Computed values

With HSE06 on r2SCAN geometries, we obtain for an extra Ir atom in amorphous Na2Si2O5 (charge 0, mean over cells' lowest sites) (remark: not checked against measurements; a learned potential made the glass) a solution energy relative to an isolated Ir atom of -2.63 eV. With RPBE on r2SCAN geometries, we obtain for La on Al's site in ScAl in Pm-3m (remark: not checked against measurements; may not be converged with the cell's size) a dissolution energy of La with elemental bulk La and Al as reference states of 2.57 eV.